Simulation summary

Formula; Symmetry; Case; Functional; Remark; Result
Be₄Na₄AsP₃; I4mm, No. 107; pressure: 6 GPa; PBEsol; without LO-TO splitting; highest phonon wavenumber at q = 0 (without LO–TO splitting) 617 1/cm
tetragonal scheelite NbLuO₄; -; -; r2SCAN; -; directionally averaged hole effective mass (harmonic mean) 2.052 m0
Pt₂HfSe₅Te; Cm, No. 8; -; r²SCAN+D3(BJ); -; "crystal density 8.323 g/cm³; mean distance to the closest neighbouring atom 2.542 Å; cell parameter a 6.372 Å; b 11.07 Å; unit-cell parameter c 6.491 Å; conventional unit cell angle β 108.0 deg"
Ta₂LuYO₈; C2, No. 5; -; AM05; -; electron band mass 1.30 m0
ScGaLi₂O₄; P2/m, No. 10; -; vdW-DF3-opt1; -; cell volume per atom 9 Å³/atom
Ta2W2Mo; C2/m; -; PBEsol; -; Debye temperature (elastic) 330.7 K
RaBaTe₆; P-4, No. 81; -; r2SCAN; -; "speed of sound (shear waves, polycrystal) 1.628 km s⁻¹; Debye temperature (elastic) 160.8 K"
Cu₂ZnCl₄; I-42m, No. 121; pressure: 16 GPa; r2SCAN; -; cell volume per atom 17 Å³/atom
AgHg2GaO4; I-42m; -; LAK; doubtful: it includes the strain energy of another functional's geometry; formation energy -0.8 eV per atom
Li2Nb2Se3O; P3m1; -; r2SCAN; without LO-TO splitting; highest phonon wavenumber at q = 0 (without LO–TO splitting) 485 1/cm
Sc2HfRu2; P-3m1; -; HSE06; -; formation energy -0.5 eV per atom
ZrTiSi; I4/mmm; +2.4% biaxial strain in the (001) plane; HSE06; -; wavenumber of the lowest-lying optical phonon at the Brillouin zone centre (negative if imaginary) 135.4 1/cm
Cu2ZnSiO4; C2/m; -; SevenNet-l3i5 (machine-learned potential); without LO-TO splitting; highest phonon wavenumber at q = 0 (without LO–TO splitting) 754 1/cm
In₂Ir₃CoZr₂; C222, No. 21; +1% isotropic strain within the (010) plane; r2SCAN; -; wavenumber of the lowest-lying optical phonon at the Brillouin zone centre (negative if imaginary) 48.41 1/cm
WSnCu₆Se₄S₄; Imm2, No. 44; +1.6% isotropic strain within the (010) plane; PET-OMat-S (machine-learned potential); without LO-TO splitting; highest phonon wavenumber at q = 0 (without LO–TO splitting) 406 1/cm
Al₂In₃P₄Sb; R3m, No. 160; -; r2SCAN; -; "wavenumber of the lowest-lying optical phonon at the Brillouin zone centre (negative if imaginary) 40.59 1/cm; directionally averaged lattice thermal conductivity κL at 300 K 30.63 W/(m·K); lattice thermal conductivity perpendicular to the c axis at 300 K 34.60 W/(m·K); orientation-averaged phonon thermal conductivity at 300 K for isotopically pure material 30.92 W/(m·K)"
In2SnBi2; C2/m; +0.5% biaxial strain in the (100) plane; optB86b-vdW; doubtful; D(E) averaged from about 0.2 eV below to about 0.2 eV above EF 0.438 states/eV per atom
Mo₃Nb₂HfN₆; P312, No. 149; -; PBEsol; -; "cell parameter a 5.003 Å; unit-cell parameter c 5.729 Å; crystal density 9.843 g/cm³; mean distance to the closest neighbouring atom 2.188 Å"
HgMnS₂; P3m1, No. 156; -; HSE06; -; largest local spin magnetic moment μ_spin 4.544 Bohr magnetons
Al₅GaP₅As; Cm, No. 8; +2% isotropic strain within the (001) plane; PBEsol; -; "wavenumber of the lowest-lying optical phonon at the Brillouin zone centre (negative if imaginary) 81.75 1/cm; mean electronic dielectric constant ε∞ 9.020; long-wavelength index of refraction (isotropic average) 3.003"
Hf2Zr2CN3; Pmmm; -; PET-MAD-S 1.6 (machine-learned potential); -; wavenumber of the lowest-lying optical phonon at the Brillouin zone centre (negative if imaginary) 95.35 1/cm
Zn₆RuCa₂; P-3m1, No. 164; -; SevenNet-l3i5 (machine-learned potential); -; "C44 20.74 GPa; Poisson's ratio (Hill) 0.371; longitudinal acoustic velocity (polycrystalline average) 3.781 km s⁻¹; speed of sound (shear waves, polycrystal) 1.713 km s⁻¹; Debye temperature (elastic) 217.3 K"
Ga₄Co₃Mn; P4/mmm, No. 123; -; HISS; -; "D(E) averaged from about 0.2 eV below to about 0.2 eV above EF 0.311 states/eV per atom; spin polarization near EF -31.75 %; largest local spin magnetic moment μ_spin 4.371 Bohr magnetons"
GaInCdSe₂Te₂; C2, No. 5; [001] axis strained uniaxially by +1.2%; r2SCAN; -; "strain-induced change in total energy 0.405 meV per atom; σ (uniaxial, tension positive) 0.347 GPa"
Ga₂La₄SiGe₅; C2, No. 5; -; HSE06; -; formation energy -0.8 eV per atom
Ba₃Sb₂O₈; R-3m, No. 166; -; r2SCAN; without LO-TO splitting; highest phonon wavenumber at q = 0 (without LO–TO splitting) 773 1/cm
Ti₂MgC; P6₃/mmc, No. 194; -; r2SCAN; -; calculated bandgap 0.0 eV
AgNb₂; C2/m, No. 12; -; MACE-MPA-0 (machine-learned potential); -; cell volume per atom 18 Å³/atom
WLuO₄; P2/c, No. 13; +1.6% isotropic strain within the (010) plane; PBEsol; -; calculated bandgap 0.0 eV
FrPb2F5; I4/mmm; -; HSE06; -; "calculated Eg^dir 4.875 eV; directionally averaged hole effective mass (harmonic mean) 0.707 m0; C11 87.83 GPa; C12 33.37 GPa; C13 3.49 GPa; C33 14.56 GPa"
Mg₂Rb₂PSb; P4mm, No. 99; -; PET-OMat-S (machine-learned potential); -; cell volume per atom 31 Å³/atom
InNb₂C; R-3m, No. 166; -; r2SCAN; -; "D(E) averaged from about 0.2 eV below to about 0.2 eV above EF 0.463 states/eV per atom; average electron speed at the Fermi level 4.673 10⁵ m/s; ħω_p (directional average) 4.489 eV; in-plane Drude plasma frequency 4.441 eV; Drude plasma frequency for light polarized along c 4.583 eV; ρ × λ (directional average) 13.62 10⁻¹⁶ Ω m²"